DFT results

[r2SCAN+D4] KMgSb (P4/nmm), -4.5% biaxial strain in the (110) plane, other dimensions held: strain energy per atom = 39.34 meV/atom, direction-averaged in-plane stress σ_ip (positive for tension) = -3.867 GPa
[DFT (PBE)] InAl3O6 (R3): volume = 10 A^3/atom
[DFT (PBEsol)] tetragonal GePb₅ (No. 119), at 1 GPa: density of states N(E) averaged over approximately E_F ± 0.2 eV = 0.277 states/eV per atom
[DFT (PBEsol)] monoclinic InO₇VY₂ (No. 8) (remark: doubtful): hole effective mass (harmonic mean over directions) = 3.594 m₀